{"compound": "Hf at the Σ13 (510)[001] symmetric tilt grain boundary in bcc Mo", "system": "solute coverage of one atom per 0.76 nm²", "method": "RPBE", "remark": "the same calculation in r2SCAN missed its lab check", "segregation energy at the most stable site, relative to a substitutional site in bulk Mo (negative = favorable segregation) [eV]": -1.04}